First-principles data

orthorhombic YCrO3(110) on top of rhombohedral MgPdF6(01-12) was studied in r2SCAN+rVV10, where its ideal work of separation (W_sep) equals 2.14 J/m2, its shortest interatomic distance across the interface equals 1.94 angstrom and its interface dipole barrier equals -2.36 eV. Within r2SCAN+rVV10, monoclinic AlNbO4(110) on top of orthorhombic RuSb2(010) is found to have an ideal work of separation (W_sep) of 0.566 J/m2, a shortest interatomic distance across the interface of 2.93 angstrom and an interface dipole barrier of 0.388 eV. P4/mmm FePt(001) on I41/a CaWO4(001) was studied in r2SCAN+rVV10 (remark: this method failed a lab check: work of separation), where its ideal work of separation (W_sep) equals 1.31 J/m2. Within r2SCAN+rVV10, trigonal Rb2PtC2(10-10) on top of cubic LiBr(100), coincidence cell 2 is found to have an ideal work of separation (W_sep) of 0.153 J/m2, a shortest interatomic distance across the interface of 3.53 angstrom and an interface dipole barrier of -0.183 eV. cubic LaSe(100) on top of cubic GeTe(100) was studied in r2SCAN+rVV10 (remark: this method failed a lab check: work of separation), where its ideal work of separation (W_sep) equals 1.23 J/m2. Within r2SCAN+rVV10, Pnma SrNbO3(010) on Fm-3m Co2MnGe(100) is found to have an ideal work of separation (W_sep) of 1.90 J/m2, a shortest interatomic distance across the interface of 2.04 angstrom and a contact potential difference Φ(SrNbO3) − Φ(Co2MnGe) of -1.87 eV. Within r2SCAN+rVV10, Pnma Nb2C(100) on Cmcm TiSi2(010) is found to have an ideal work of separation (W_sep) of 3.47 J/m2, a shortest interatomic distance across the interface of 2.07 angstrom and a contact potential difference Φ(Nb2C) − Φ(TiSi2) of -0.564 eV. Within r2SCAN+rVV10, face-centered cubic Au(111) on top of tetragonal AuI(001) (remark: this method failed a lab check: work of separation) is found to have an ideal work of separation (W_sep) of 0.461 J/m2. orthorhombic Rh2S3(001) on top of tetragonal MnF2(100) was studied in r2SCAN+rVV10, where its ideal work of separation (W_sep) equals 0.824 J/m2, its shortest interatomic distance across the interface equals 2.26 angstrom and its interface dipole barrier equals 0.292 eV. monoclinic CuAl(11-2) on top of hexagonal Ru(10-11), coincidence cell 2 was studied in r2SCAN+rVV10, where its ideal work of separation (W_sep) equals 4.76 J/m2, its shortest interatomic distance across the interface equals 2.44 angstrom and its contact potential difference Φ(CuAl) − Φ(Ru) equals -0.586 eV. Within r2SCAN+rVV10, orthorhombic PrScO3(101) on top of tetragonal Si3Ge(110) [diamond structure (100)], coincidence cell 2 is found to have an ideal work of separation (W_sep) of 1.69 J/m2, a shortest interatomic distance across the interface of 1.63 angstrom and an interface dipole barrier of -2.09 eV. Within r2SCAN+rVV10, rhombohedral LiPb(01-12) on top of tetragonal Mo5Si3(110) is found to have an ideal work of separation (W_sep) of 2.09 J/m2, a shortest interatomic distance across the interface of 2.81 angstrom and a contact potential difference Φ(LiPb) − Φ(Mo5Si3) of -0.849 eV. Pm-3m PrMg(110) on I-42d AgAlTe2(101) was studied in r2SCAN+rVV10 (remark: this method failed a lab check: work of separation), where its ideal work of separation (W_sep) equals 1.50 J/m2. hexagonal Pt2Si3(0001) on top of CaF2-type NiSi2(111) was studied in r2SCAN+rVV10, where its ideal work of separation (W_sep) equals 3.23 J/m2, its shortest interatomic distance across the interface equals 2.55 angstrom and its contact potential difference Φ(Pt2Si3) − Φ(NiSi2) equals -0.0740 eV. Within r2SCAN+rVV10, CsCl-type TbMg(110) on top of α-Ti3SiC2(0001), coincidence cell 2 is found to have an ideal work of separation (W_sep) of 3.50 J/m2, a shortest interatomic distance across the interface of 2.73 angstrom and a contact potential difference Φ(TbMg) − Φ(Ti3SiC2) of -1.05 eV. tetragonal AlInAs2(100) [zincblende (110)] on top of rhombohedral BaGeF6(11-20) was studied in r2SCAN+rVV10, where its ideal work of separation (W_sep) equals 0.203 J/m2, its shortest interatomic distance across the interface equals 2.71 angstrom and its interface dipole barrier equals 0.173 eV. Within r2SCAN+rVV10, hexagonal KSnAs(10-10) on top of cubic GeTe(100) is found to have an ideal work of separation (W_sep) of 0.481 J/m2, a shortest interatomic distance across the interface of 2.97 angstrom and an interface dipole barrier of -0.718 eV. Within r2SCAN+rVV10, body-centered cubic Mo(111) on top of rhombohedral B(10-11), coincidence cell 2 (remark: this method failed a lab check: work of separation) is found to have an ideal work of separation (W_sep) of 4.09 J/m2. Within r2SCAN+rVV10, fcc Cu(100) on top of orthorhombic RuAs2(101) (remark: this method failed a lab check: work of separation) is found to have an ideal work of separation (W_sep) of 2.70 J/m2. I4/m Ti5Te4(110) on Fm-3m NaH(100) was studied in r2SCAN+rVV10 (remark: this method failed a lab check: work of separation), where its ideal work of separation (W_sep) equals 0.447 J/m2. Within r2SCAN+rVV10, cubic GaN(110) on top of orthorhombic Sc2Se3(001) is found to have an ideal work of separation (W_sep) of 0.914 J/m2, a shortest interatomic distance across the interface of 2.12 angstrom and an interface dipole barrier of 0.327 eV. Within r2SCAN+rVV10, orthorhombic Si2CN4(100) on top of cubic SrTe(100) is found to have an ideal work of separation (W_sep) of 0.593 J/m2, a shortest interatomic distance across the interface of 2.55 angstrom and an interface dipole barrier of 0.362 eV. tetragonal Ga2AsP(100) [zincblende (110)] on top of cubic Cu3TaSe4(110) was studied in r2SCAN+rVV10, where its ideal work of separation (W_sep) equals 0.869 J/m2, its shortest interatomic distance across the interface equals 2.20 angstrom and its interface dipole barrier equals 0.293 eV. Within r2SCAN+rVV10, Pnma Co2Si(001) on Cmc21 WP2(021) is found to have an ideal work of separation (W_sep) of 3.39 J/m2, a shortest interatomic distance across the interface of 2.08 angstrom and a contact potential difference Φ(Co2Si) − Φ(WP2) of -0.601 eV.